Simulation summary

Formula  Space group  Case  Method  Remark  Result
ScZrRh5P2  P4/mmm  wavelength: 450, thickness: 10  GGA-PBEsol  -  C*ab 1; solar absorptance of a flat surface 41 %; light transmittance τv of a layer of thickness 10 nm under daylight illumination 17 %; width of the hyperbolic energy window 0.00 eV; reflectance contrast between polarisations at 450 nm 1 points
CaMgSn₂O₆  R3  carriers: electrons  PBEsol, with the gap widened to HSE06's  -  ion-clamped dielectric constant (Eg increased to the HSE06 value) 3.5; static dielectric constant with the band gap corrected to the HSE06 value 10.8
SrZn2Ga2  I4/mmm  -  r2SCAN, for the best-conducting or the mean polarisation  above a zero of ε1 at 1.91 eV that is too damped to count  lowest plasmon energy (best-conducting or mean polarization) 12.34 eV
WReB  Ima2  -  anisotropic Eliashberg theory in PBEsol  -  anisotropic Eliashberg Tc 6.1 K
Sc2Rh3Zn  P-3m1  -  r²SCAN  -  spin polarization of the current (negative for minority spin) 0.0 %
KRu₂P₂  I4/mmm  -  r2SCAN+rVV10  -  calculated Eg 0.0 eV
MgPd₂Sn  Cmcm  -  r2SCAN, for the best-conducting or the mean polarisation  above a zero of ε1 at 9.91 eV that is too damped to count  lowest plasmon energy (best-conducting or mean polarization) 10.70 eV
silver fluosilicate  Fm3̄m  -  HSE  -  calculated Eg 4.5 eV